DFT results

When a Ga_{Sn} center in barium tin oxide Ba₂SnO₄ (Pbam, orthorhombic) (1/4 substitution) is calculated with GGA-PBE, the net magnetic moment of the simulation cell (spin only) is 0.998 μB and the largest atomic spin magnetic moment is 0.281 μB.

We ran DFT-LDA on a N_{O} center (site 4 of 4) in strontium lead titanium oxide SrPbTi₂O₆ (Pmm2, orthorhombic) (doped with 16.7% nitrogen) (remark: doubtful: the moment doesn't fit the electron count, so bands are partly filled on this k-mesh) and found that its net magnetic moment of the simulation cell (spin only) is 0.809 μB and its largest atomic spin magnetic moment is 0.214 μB.

We ran r²SCAN on a Gaᵢ⁰ center in indium gallium nitride InGa₃N₄ (P6₃mc, hexagonal) (supercell size: 48 atoms) and found that its net magnetic moment of the simulation cell (spin only) is 0.926 μB and its largest atomic spin magnetic moment is 0.101 μB.

We ran HSE on a Pb_{Hf} center (next to 3 C and 3 N) in Hf₂CrCN₂ (P3m1, trigonal) (doped with 25% lead) and found that its net magnetic moment of the simulation cell (spin only) is 4.945 μB and its largest atomic spin magnetic moment is 2.346 μB.

When an Al_{Ge} center in rhombohedral perovskite CsGeBr₃ (1/7 substitution) is calculated with GGA-PBEsol (remark: doubtful), the net magnetic moment of the simulation cell (spin only) is 0.999 μB.

When N substituting for O in Bi2O2S (I4/mmm) (1 in 10) is calculated with GGA-PBE, the net magnetic moment of the simulation cell (spin only) is 0.991 μB and the largest atomic spin magnetic moment is 0.221 μB.

We ran GGA-PBE on a neutral Al vacancy (site 1 of 2) in Al2AsSb (C222) (24-atom cell) (remark: doubtful) and found that its net magnetic moment of the simulation cell (spin only) is 0.082 μB and its largest atomic spin magnetic moment is 0.016 μB.

When a V_{In}⁰ center in indium aluminum nitride InAlN₂ (I4̄2d, tetragonal) (supercell size: 32 atoms) is calculated with GGA-PBE, the net magnetic moment of the simulation cell (spin only) is 1 μB and the largest atomic spin magnetic moment is 0.169 μB.

When a Taᵢ⁰ center in M'-TaYO₄ (P2/c, monoclinic) (supercell size: 24 atoms) is calculated with r²SCAN, the net magnetic moment of the simulation cell (spin only) is 1 μB and the largest atomic spin magnetic moment is 0.351 μB.

When a V_{Zr}⁰ center in baddeleyite (ZrO₂) (supercell size: 24 atoms) is calculated with MS2, the net magnetic moment of the simulation cell (spin only) is 4 μB and the largest atomic spin magnetic moment is 0.471 μB.

We ran r²SCAN on a Br_{O} center in manganese indium oxide MnIn₂O₄ (I4₁/amd, tetragonal) (1/16 substitution) (remark: doubtful) and found that its net magnetic moment of the simulation cell (spin only) is 0.031 μB and its largest atomic spin magnetic moment is 4.140 μB.

We ran GGA-PBEsol on a Pb_{Al} center (site 3 of 3) in Al₅PAs₄ (I4̄m2, tetragonal) (1/25 substitution) (remark: doubtful: the moment doesn't fit the electron count, so bands are partly filled on this k-mesh) and found that its net magnetic moment of the simulation cell (spin only) is 0.749 μB and its largest atomic spin magnetic moment is 0.081 μB.

When a Ru_{Co} center in Ti-Nb-Co compound TiNbCo₄ (F4̄3m, cubic) (1/16 substitution) is calculated with AM05 (remark: doubtful), the net magnetic moment of the simulation cell (spin only) is 5.285 μB.

We ran r²SCAN on a V_{Mg}⁰ center (site 1 of 2) in magnesium zinc oxide MgZn₃O₄ (Cm, monoclinic) (supercell size: 32 atoms) and found that its net magnetic moment of the simulation cell (spin only) is 1.964 μB and its largest atomic spin magnetic moment is 0.414 μB.

We ran DFT-LDA on a neutral N vacancy in willemite-II Si3N4 (I-43d) (28-atom cell) and found that its net magnetic moment of the simulation cell (spin only) is 1 μB and its largest atomic spin magnetic moment is 0.188 μB.

When a V_{Al}⁰ center (site 2 of 2) in lutetium gallium aluminum oxide LuGaAl₂O₆ (R3, rhombohedral) (supercell size: 40 atoms) is calculated with DFT-LDA, the net magnetic moment of the simulation cell (spin only) is 3.001 μB and the largest atomic spin magnetic moment is 0.354 μB.